DFT-r2SCAN predicts that trigonal MnN9Si4Ta2 (P3m1) has a shear modulus of 69 GPa and a Young's modulus (Y) of 169 GPa.
DFT-r2SCAN predicts that tetragonal Al4Ga4OsRu3 (P4mm) has a shear modulus of 133 GPa and a Young's modulus (Y) of 323 GPa.
DFT-r2SCAN gives hexagonal MoOs6 (P63/m) a shear modulus of 249 GPa and a Young's modulus (Y) of 618 GPa.
DFT-r2SCAN gives monoclinic O8Pd3Sn (Pm) a shear modulus of 43 GPa and a Young's modulus (Y) of 109 GPa.
r²SCAN+U predicts that monoclinic vanadium pentoxide (V2O5) (P21/m) has a shear modulus of 21 GPa and a Young's modulus (Y) of 52 GPa.
r²SCAN+rVV10 predicts that cubic SbTe (Fm-3m) has a shear modulus of 13 GPa and a Young's modulus (Y) of 36 GPa.
DFT-r2SCAN predicts that tetragonal GePbPd4Sc2 (P4/mmm) has a shear modulus of 34 GPa and a Young's modulus (Y) of 93 GPa.
r²SCAN+U predicts that trigonal Lu2MoO6 (P321) has a shear modulus of 51 GPa and a Young's modulus (Y) of 136 GPa.
DFT-r2SCAN predicts that hexagonal BSZr2 (P63/mmc) has a shear modulus of 108 GPa and a Young's modulus (Y) of 260 GPa.
DFT-r2SCAN predicts that orthorhombic osmium dioxide (OsO2) (Pbcn) has a shear modulus of 98 GPa and a Young's modulus (Y) of 263 GPa.
r²SCAN+rVV10 predicts that orthorhombic BeIrSbTe2 (Pca21) has a shear modulus of 67 GPa and a Young's modulus (Y) of 164 GPa.
r²SCAN+U gives Cu3Ti2Ta2O12 (Pn-3) a shear modulus of 117 GPa and a Young's modulus (Y) of 301 GPa.
DFT-r2SCAN gives tetragonal AsCsFe2Ge (I4mm) a shear modulus of 14 GPa and a Young's modulus (Y) of 36 GPa.
r²SCAN+rVV10 gives orthorhombic InPSSi (Cmc21) a shear modulus of 24 GPa and a Young's modulus (Y) of 58 GPa.
r²SCAN+U gives rhombohedral BeFeO4Si (R-3) a shear modulus of 48 GPa and a Young's modulus (Y) of 128 GPa.
DFT-r2SCAN predicts that hexagonal Al5BePdRh (P-6m2) has a shear modulus of 76 GPa and a Young's modulus (Y) of 194 GPa.
DFT-r2SCAN predicts that Zn3Mn3GeReN8 (R3m) has a shear modulus of 60 GPa and a Young's modulus (Y) of 158 GPa.
DFT-r2SCAN predicts that orthorhombic Ga3La2O10Pd11Th4 (Cmce) has a shear modulus of 47 GPa and a Young's modulus (Y) of 128 GPa.
r²SCAN+rVV10 predicts that monoclinic Bi3NaSe5 (C2/m) has a shear modulus of 19 GPa and a Young's modulus (Y) of 49 GPa.
DFT-PBEsol predicts that tetragonal CuDyGa2Zn (I4mm) has a shear modulus of 43 GPa and a Young's modulus (Y) of 112 GPa.
DFT-r2SCAN gives tetragonal RhSr2 (I4/mcm) a shear modulus of 16 GPa and a Young's modulus (Y) of 41 GPa.
DFT-PBEsol predicts that Y6BeI12 (R-3) has a shear modulus of 13 GPa and a Young's modulus (Y) of 30 GPa.
DFT-r2SCAN predicts that tetragonal zinc oxide (ZnO) (P42/mnm) has a shear modulus of 34 GPa and a Young's modulus (Y) of 95 GPa. Experimentally, ZnO (P63mc) has a Young's modulus of 123 GPa. Experimentally, ZnO (hexagonal, P63mc) has a shear modulus of 45 GPa (293 K, polycrystal average from single-crystal data).
DFT-r2SCAN predicts that orthorhombic BaInO (Pmma) has a shear modulus of 21 GPa and a Young's modulus (Y) of 56 GPa.